DFT results

## freestanding (001)-oriented antipolar Pbca Hf<sub>0.5</sub>Zr<sub>0.5</sub>O<sub>2</sub> thin film with a thickness of 2 cation layers, indexed on a 10.0 × 5.2 × 5.1 Å cell, Hf and Zr in alternate planes, bare
r2SCAN+rVV10 results
remark: not checked against measurements; the film left that phase as it relaxed, and what it became depends on the search
vertical distance from cation layer 1 to cation layer 2, counted from the surface and averaged over the upper and lower faces: 2.761 angstrom